DFT results

Li₃La₃Si₄ (Amm2) was studied in PBE, where its electronic density of states near the Fermi level (within about 0.4 eV) equals 0.636 states/eV per atom.
Lu₈Te (P6̄2m) was studied in LAK, where its electronic density of states near the Fermi level (within about 0.4 eV) equals 0.799 states/eV per atom.